1. reaction HfCp2(NH)* → HfCp(NH)* + (Cp)* on Hf/N-terminated HfN(100): harmonic transition-state theory on RPBE//rev-vdW-DF2 log10 of the backward rate constant in s⁻¹ (300 °C, per site at unit coverages) 8.1
2. W at the Σ7 (321)[-111] symmetric tilt grain boundary in fcc Ir, substituting for Ir, 3.62 solute atoms per nm²: r2SCAN meta-GGA (remark: the solute's site lies off the boundary plane) shortest W-Ir distance 2.61 Å, Bader charge of the W solute 1.34 e, expansion normal to the boundary, relative to the clean one 0.02 Å
3. hexagonal lanthanum sesquioxide (P-3m1), strontium–hydrogen complex (Sr_La–H_i), charge -1, spin 1/2, about Cs symmetry, nucleus: Sr with 7 O at 2.44 to 2.87 Å and 1 H at 2.71 Å, part of the defect, 2.71 Å from the atom with the most spin: DD-PBE0 on HSE06 geometries (remark: this charge is never the stable one; the isotropic part lacks core polarization) isotropic ⁸⁷Sr hyperfine coupling a 3.40 MHz, axial ⁸⁷Sr hyperfine coupling b (A∥ = a + 2b) -0.09 MHz
4. polar o-phase (Pca21) Hf0.5Zr0.5O2(001) with CoAl(110) top and bottom contacts shorted together, 8 cation planes thick, ordered alloy, CsCl-type CoAl strained to fit the film, abrupt single-domain model, polarization counted from cubic fluorite: PBEsol with a finer k-mesh on r2SCAN+rVV10 geometries (remark: the same calculation in r2SCAN+rVV10 missed its lab check; the electrode is strained by up to 6.9%; sensitive to spin; includes any change in the interface's bonding) change in the electron barrier on polarization switching (pointing away from the electrode minus toward it) -1.10 eV
5. Cu on Ga's site with added H near the interface of amorphous SiO2 on amorphous InGaZnO4, 2.8 Å into the amorphous InGaZnO4 from interface 1: HSE06 hybrid DFT (remark: one site in one model) net spin moment (charge state -1) 0.00 μB
6. amorphous SiO2 with 2.1 OSiMe3 and 2.1 OH per nm², etch step (*O)3Si(OSi(CH3)3) + HF(g) + H2O(g) → (*O)2SiF(OSi(CH3)3) + *OH + H2O(g) (HF breaking the Si-O back bond, with H2O as the proton's relay), at the Si that starts bonded to O at 1.59, O at 1.61, O at 1.65 and O at 1.65 Å, whose 1.61 Å bond breaks, 1.45 nm² cell: HSE06-D3(BJ)//r2SCAN+rVV10 with a CCSD(T) cluster correction (remark: not checked against measurements; one patch of a glass that a learned potential made; one site of one small amorphous model) co-adsorption energy of both molecules before reaction (negative if bound) -0.98 eV, reaction energy (from the separated reactants to the separated products) -0.07 eV, reaction energy (from the separated reactants to the adsorbed products, before desorption) -0.47 eV
7. orthorhombic hafnium(IV) oxide (Pca2_1), carbon–magnesium complex (C_O–Mg_Hf), charge +4, at a 4-fold site of O, C1 symmetry, local vibrational mode: the 4th highest of 4: r2SCAN meta-GGA (remark: its lab check passed, but had no case like this) harmonic wavenumber 852 cm-1, harmonic wavenumber (¹³C in place of ¹²C at the defect's C) 826 cm-1
8. orthorhombic Hf0.5Zr0.5O2(100) film on an amorphous SiO2 substrate, Hf atom (bonded to 6 O at 2.06 to 2.30 Å; 2.1 Å from the defect's centre; 4.0 Å into the orthorhombic Hf0.5Zr0.5O2 from the interface) at an O vacancy (charge -2; 4.5 Å into the orthorhombic Hf0.5Zr0.5O2 from the interface) in a stack: HSE06 ΔSCF (remark: atoms' shifts narrowly missed their lab check; one small model of the interface; the alloy is an ordered stand-in; the frozen core made Hf's shifts 21% too large in test molecules) core-level Hf 4f binding-energy shift (relative to the same atom without the defect) -1.03 eV
9. amorphous indium gallium zinc oxide with an atomic ratio of In:Ga:Zn = 1:1:2, O atom (bonded to 2 In and 2 Zn; 2.87 Å from the defect) at an O vacancy (charge +2; the missing O was bonded to 4 In; nearest metals In at 2.3 Å, In at 2.4 Å, In at 2.4 Å, Zn at 2.8 Å and In at 3.3 Å): r2SCAN meta-GGA (remark: such values missed their lab check; a learned potential made the glass; includes a lasting rearrangement of the glass) quadrupole coupling C_Q of ¹⁷O -2.35 MHz, field-gradient asymmetry η 0.59
10. amorphous In-Ga-Zn oxide (In:Ga:Zn = 5:1:6), O atom (bonded to 2 In and 2 Zn at 1.99 to 2.34 Å), defect-free, quenched sample 6: r2SCAN meta-GGA (remark: such values missed their lab check; a learned potential made the glass) quadrupole coupling C_Q of ¹⁷O -2.08 MHz, field-gradient asymmetry η 0.76
11. zinc-blende InP (F-43m), Ag on In's site, in its lowest form at each charge: r2SCAN meta-GGA transition level above valence band (0/-1) 0.22 eV, pressure coefficient of the transition level's height above the valence band (0/-1) 0 meV/GPa, pressure coefficient of the transition level's depth below the conduction band (0/-1) 85 meV/GPa
12. HCl attack on a VO(OH)2-OVO(OH)2 cluster representing V2O5 with V–O bond rupture in aqueous medium, 3 further explicit waters, etchant at 1 mol/L, its parts already together, a path on which the metal first binds the new group: ωB97M-V/C-PCM//B3LYP-D4 (remark: this method missed its lab check; includes the metal's uptake of water; the metal may hold too few waters; forms with a further bridge, which can be much lower, were left out) Gibbs energy of the first transition state relative to the separated reactants (V-Cl forms, 25 °C) 52.1 kJ/mol, Gibbs energy of the first intermediate relative to the separated reactants (with the bond whole and a new group other than water on the metal, 25 °C) 8.0 kJ/mol, Gibbs energy of the second transition state relative to the separated reactants (H transfer, 25 °C) 47.8 kJ/mol, Gibbs energy of the second intermediate relative to the separated reactants (with the bond whole and a new group other than water on the metal, 25 °C) 35.1 kJ/mol, Gibbs energy of the third transition state relative to the separated reactants (V-O breaks, 25 °C) 49.7 kJ/mol